DFT results

With r2SCAN+rVV10, we obtain for a single Rh adatom on Rh(111) with a quarter monolayer of N (remark: this method missed its lab check on metal adatoms; the slab's magnetism may be an artefact; the added element's arrangement is assumed) an energy of adsorption from the free atom (negative for stable adsorption) of -5.398 eV. With r2SCAN+rVV10, we obtain for the band of the C-H stretch of CH bonded to two C, Mo and Pt (mixed with the C-H stretch of CH bonded to two C and three Mo; one mode per cell) at the reacting site after the step Pt(MeCp)Me3 → Pt(MeCp)Me2* + Me* on clean Mo(110) (cell area 1.1 nm²) (remark: such values missed their lab check in r2SCAN+rVV10; other bonds also changed, which the equation doesn't show; the product may have lower forms) a harmonic frequency ω of 3009 1/cm, a 0→1 transition wavenumber (Morse oscillator estimate) of 2866 1/cm and an ω$_{harm}$ (D in place of H) of 2213 1/cm.